DFT results

am-SiO<sub>2</sub> with a surface OH concentration of 4.1 per nm², C atom (in C6H6N; bonded to H and 2 C; one of 5 alike) of the adsorbed product of the step OH* + aniline → NHPh* + H2O, coverage = 0.69/nm2; r2SCAN on r2SCAN+rVV10 geometries (remark: one small patch, and a learned potential made the glass; the surface is metastable, as it has a lower form; the product may have lower forms); net Bader charge of the carbon atom in the ground state -0.05 e; Q<sub>Bader</sub> of C (final state, incl. core-hole charge) -1.24 e; adsorbate's uptake of Bader electrons in response to core ionisation (overstates the charge transfer) 0.08; spread of initial-state C 1s binding-energy shifts over like sites (maximum minus minimum) 0.34 eV
a-In–Ga–Zn–O with cation ratio In:Ga:Zn = 5:1:6, Zn atom (bonded to 4 O; 2.91 Å from the defect) at an O vacancy holding one H (charge -1; as H on metal; the missing O was bonded to 1 In, 1 Ga and 2 Zn; nearest metals Zn at 2.0 Å, In at 2.1 Å, Zn at 2.3 Å, Ga at 2.4 Å and Zn at 2.9 Å); DFT-r2SCAN (remark: not checked against measurements; a learned potential made the glass; it may ionize in a larger cell; metals trap two of the electrons, and in HSE06 such forms are almost never as stable as charge +1; without the cell's charged background, about 0.2 eV higher per unit of positive charge; with the core hole its sign may differ); initial-state ΔBE(Zn 1s) vs. the Zn mean in the defect-free film 0.23 eV; Zn 1s binding energy shift in the initial-state approximation, relative to the same atom without the defect 0.10 eV